Computed values

AgS$_{2}$O$_{6}$F$_{2}$ (silver(II) fluorosulfate) (P-1, No. 2)
functional: r2SCAN+rVV10
in-plane electron effective mass: 7.4 m_e
electron density-of-states effective mass: 14 m_e
effective density of states at the conduction band edge at 300 K: 1.4e+21 per cm³
energy separation to the next conduction band of the same spin: 4.44 eV
effective hole mass: 4.4 m_e
in-plane m$_{h}$*: 3.0 m_e

Pd2In2Sn (Pmmn)
functional: r2SCAN meta-GGA
C$_{44}$: 38.0 GPa
C$_{55}$: 39.1 GPa
C$_{66}$: 24.3 GPa

Sr$_{2}$Pt$_{2}$GaSn$_{3}$ (Cm, No. 8)
functional: r2SCAN meta-GGA
V/N: 24.3 A^3/atom

YVFe$_{4}$ (F-43m, No. 216)
functional: r2SCAN meta-GGA
Y 4d orbital occupancy per atom: 2.6
E$_{F}$-referenced center of mass of the occupied Y 4d partial DOS: -2.54 eV
V 3d orbital occupancy per atom: 3.8
E$_{F}$-referenced center of mass of the occupied V 3d partial DOS: -2.03 eV
Fe 3d orbital occupancy per atom: 6.8
E$_{F}$-referenced center of mass of the occupied Fe 3d partial DOS: -2.62 eV

Ba$_{4}$Ag$_{2}$Ga (R-3m, No. 166)
functional: r2SCAN meta-GGA
compression modulus: 20 GPa

Cu2AuSi (Pnma)
functional: r2SCAN meta-GGA
Im ε$_{inter}$ at ħω = 3 eV: 18
Im ε$_{inter}$ at ħω = 5 eV: 5.8

GaAl$_{5}$ (P-3m1, No. 164)
functional: r2SCAN meta-GGA
reflectance at a wavelength of 450 nm: 91 %
reflectance at a wavelength of 550 nm: 90 %
reflectance at a wavelength of 633 nm: 89 %
reflectance at a wavelength of 650 nm: 88 %

RbMnTc2O8 (P-3)
functional: r2SCAN meta-GGA
E$_{f}$: -1.74 eV per atom